Computed values

PBE0-D3(BJ) run on the gas-phase reaction Si(SiCl3)(OMe)3 → Si(OMe)3 + SiCl3 finished: Si-Si distance to the leaving ligand in the reactant = 2.352 Å, total Mayer-Wiberg bond order to the leaving ligand = 0.75, relaxed bond force constant k_relaxed for the bond that dissociates = 163 N/m, QTAIM charge of the leaving ligand in the reactant = -0.58 e, non-ZPE-corrected dissociation energy to fragments in their unrelaxed geometries = 343 kJ/mol